First-principles data

[r2SCAN+SOC] Hf₅Mo₅Ge₆ in P321, #150, neutral vacancy on the molybdenum sublattice (V_Mo) (13-fold site), 32-atom cell, from the pure elements: formation energy = 1.1 eV
[DFT (r2SCAN)] Ti₆NiAl₂ in P6̄2m, #189, neutral vacancy on the titanium sublattice (V_Ti) (14-fold site), 27-atom cell, from the pure elements: formation energy = 3.0 eV
[DFT (r2SCAN)] TiCoAl in Cmcm, #63, neutral vacancy on the aluminum sublattice (V_Al), 36-atom cell, from the pure elements: formation energy = 3.2 eV
[DFT (r2SCAN)] Mg₃Ru in I4/mmm, #139, neutral vacancy on the ruthenium sublattice (V_Ru), 32-atom cell, Ru-rich: formation energy = 0.4 eV
[r2SCAN+SOC] W₃Ge in Pm3̄n, #223, neutral hydrogen interstitial defect (Hᵢ), 32-atom cell, W-rich (remark: doubtful: it includes the strain energy of another functional's geometry): formation energy = 1.4 eV
[DFT (LDA)] InGaAl4Sb6 in P1, neutral Al vacancy (site 4 of 4), 24-atom cell, from the pure elements (remark: doubtful: it includes the strain energy of another functional's geometry): formation energy = 2.6 eV
[DFT-PBEsol] Sr2CaAg2Al7 in C2/m, neutral Sr interstitial, 36-atom cell, from the pure elements: formation energy = 2.6 eV
[MACE-MPA-0+D3(BJ) (machine-learned potential)] Cd₃ZnS₂Te₂ in Pm, #6, neutral vacancy on the zinc sublattice (V_Zn), 32-atom cell, from the pure elements: formation energy = 2.0 eV
[r2SCAN+rVV10] Cs₂LiPO₄ in Cmc2₁, #36, neutral hydrogen interstitial defect (Hᵢ), 32-atom cell, from the pure elements (remark: doubtful: it includes the strain energy of another functional's geometry): formation energy = 3.4 eV
[DFT (r2SCAN)] Ir₄Rh in R3̄m, #166, neutral vacancy on the iridium sublattice (V_Ir) (next to 9 Ir and 3 Rh), 35-atom cell, Rh-rich: formation energy = 1.7 eV
[DFT (r2SCAN)] Ni₆Sb in P4/mmm, #123, neutral vacancy on the nickel sublattice (V_Ni) (site 2 of 3), 28-atom cell, Sb-rich: formation energy = 1.5 eV
[hybrid DFT (HSE06)] Cu6NbO8 in Fm-3m, neutral O vacancy, 30-atom cell, from the pure elements (remark: doubtful: it includes the strain energy of another functional's geometry): formation energy = -0.2 eV
[DFT-PBEsol] ordered Mg₀.₅Zn₀.₅Pd in I4/mmm, #139, neutral nitrogen interstitial defect (Nᵢ), 32-atom cell, from the pure elements: formation energy = 1.9 eV
[PET-OMat-S (machine-learned potential)] ScGeSbSe₄ in R3m, #160, neutral vacancy on the selenium sublattice (V_Se) (next to 3 Ge), 28-atom cell, from the pure elements (remark: doubtful: it includes the strain energy of another functional's geometry): formation energy = 2.2 eV
[PET-MAD-S 1.6 (machine-learned potential)] LiTcF₆ in Fm3̄m, #225, neutral lithium antisite on the technetium site (Li_Tc), 32-atom cell, from the pure elements: formation energy = 8.6 eV
[SevenNet-0 (machine-learned potential)] RbInBiH in R3m, #160, neutral vacancy on the hydrogen sublattice (V_H), 32-atom cell, from the pure elements: formation energy = 0.2 eV